Crystal; Space group; Case; Theory; Calculated Eg (direct) [eV]; experiment
Ga₂O₃; R3m; -; HSE06@PBE; 3.543; Ga2O3 (β, C2/m): smallest direct gap 4.9 eV (ARPES)
SiC; F-43m; on the lattice of GeC; HSE06@PBE; 5.448; unstrained SiC (cubic, F-43m): smallest direct gap 6.0 eV (300 K)
MoSeTe; P-3m1; -2.4% biaxial strain in the (0001) plane; PBE0@PBE; 2.412; -
rhombohedral TiBaO₃; -; [0001] axis strained uniaxially by -2%; GW (G0W0@PBEsol); 4.464; unstrained TiBaO3 (tetragonal, P4mm): smallest direct gap 3.13 eV (single crystal, 298 K, from k^2 extrapolation, optical absorption edge)